Simulation summary

| Crystal | Symmetry | Case | Method | Result |
|---|---|---|---|---|
| BaPt4Ga | F-43m | - | SCAN+rVV10 | E_f -0.52 eV per atom |
| CoC2N2SeS | Cm | - | HSE06 | net magnetization 0.43 μ_B/atom |
| LaLuO3 | P-6m2 | - | SOGGA | average volume per atom 19.5 A^3/atom |
| ZnInF6 | R-3 | +1.8% shear strain between [0001] and [1-100] | TM | density of states N(E) averaged over approximately E_F ± 0.2 eV 0.915 states/eV per atom |